Computed values

Crystal, Space group, Method, Result
orthorhombic RhRu5Hf6, Immm, DFT (r2SCAN), Im ε_inter at ħω = 0.5 eV 48; Im ε_inter at ħω = 0.75 eV 37; Im ε_inter at ħω = 1 eV 27; Im ε_inter at ħω = 1.25 eV 23; Im ε_inter at ħω = 1.5 eV 21; Im ε_inter at ħω = 2 eV 18
orthorhombic SnAlLa2, Amm2, DFT (r2SCAN), magnetization 0.096 T; DOS spin polarization at EF 26 %
tetragonal MgK3Br5, I4/mcm, r2SCAN+rVV10, mean Bader atomic volume of potassium 22.0 Å3; mean Bader atomic volume of magnesium 6.2 Å3; mean Bader atomic volume of bromine 42.7 Å3
orthorhombic In6Ni6Mg, Immm, DFT (r2SCAN), magnetic moment per atom 0.1 μB per atom
orthorhombic HgTl2Cl2, Cmcm, r2SCAN+rVV10, average net Bader charge per Tl atom 0.70 e; average net Bader charge per Hg atom 0.01 e; average net Bader charge per Cl atom -0.70 e
monoclinic Nb2CaSr3O9, P21/c, DFT (r2SCAN), splitting of the top two valence bands 0.00 eV
triclinic W2CuCaO8, P-1, DFT (r2SCAN), magnetic moment per atom 0.0 μB per atom
triclinic C8H7IO2Ru, P-1, hybrid DFT (HSE06), calculated Eg (direct) 3.44 eV; calculated electronic band gap Eg with SOC included 3.32 eV; calculated smallest direct gap including spin–orbit coupling (SOC) 3.32 eV
orthorhombic perovskite TiMgO3, -, DFT (r2SCAN), absolute value of the nuclear quadrupole coupling constant of titanium 12.5 MHz; highest ν_NQR(Ti) 2.66 MHz
tetragonal ReK2OBr5, I4mm, r2SCAN+rVV10, 4p-projected electron count per Br site in the occupied bands 5.4; occupied Br 4p band center relative to the valence band maximum -2.83 eV
trigonal Cu3Ru6Sb8, P-3m1, DFT (r2SCAN), magnetic moment per atom 0.0 μB per atom
orthorhombic CaTi2O9P2, Pnma, r2SCAN+U, "n-type DOS effective mass 19 m₀; effective density of states at the conduction band edge at 300 K 2e+21 cm⁻³; spacing of the two lowest conduction bands in the spin channel of the CBM 0.00 eV; ΔE from CBM to opposite-spin CBM 0.61 eV; hole effective mass mp* 9.5 m₀; m*_DOS,h 5.8 m₀"
orthorhombic VMg30CuO32, Pmmm, r2SCAN+U, dNN(V–O) 1.96 Å; dNN(Mg–O) 2.01 Å; dNN(Cu–O) 2.20 Å
monoclinic Y6C3Se2, C2/m, DFT (r2SCAN), 4d-projected electron count per Y site in the occupied bands 1.9; 2p-projected electron count per C site in the occupied bands 3.4; barycentre of the filled part of the C 2p band referenced to the Fermi energy -1.96 eV; 4p-projected electron count per Se site in the occupied bands 4.7; barycentre of the filled part of the Se 4p band referenced to the Fermi energy -4.32 eV
C13H13ClO5, C2, r2SCAN+rVV10, splitting of the top two valence bands 0.00 eV
monoclinic NpLaBa2O6, P21/c, r2SCAN+U, E_f -3.4 eV atom⁻¹